monoclinic HfO2 in P21/c, F on O's site next to a vacancy of O, on the O site with 4 Hf neighbours at a mean 2.20 Å and the O site with 3 Hf neighbours at a mean 2.08 Å, net spin 1 μB at charge +2 and 0 μB at charge +1, in a metastable form at charge +2 by DD-r2SCAN (remark: the pair isn't bound at some charges; such values missed their lab check) => full width at half maximum of the emission band at 0 K for electron capture at charge +2 0.49 eV